Formula & System & Theory & Mean Bader charge of Sr [e] & Mean Bader charge of Hf [e] & Mean Bader charge of Zr [e] & Mean Bader charge of O [e] \\
\hline
antipolar orthorhombic (Pbca) Hf0.5Zr0.5O2 with Sr on 3.12% of the cation sites and compensating vacancies on 1.56% of the O sites & clamped to the polar phase's (001) plane at 0% biaxial strain, in its own lowest orientation, one quasi-random Zr16Hf15SrO63 cell & r2SCAN+rVV10 & 1.60 & 2.73 & 2.69 & -1.36 \\